DFT results

SCAN run on CrZrSi₄C₆ in Pmm2 finished: magnetic moment = 0.16 μB/atom
LDA run on MnCsOSe in P4/nmm (remark: not the ground state) finished: magnetic moment = 1.00 μB/atom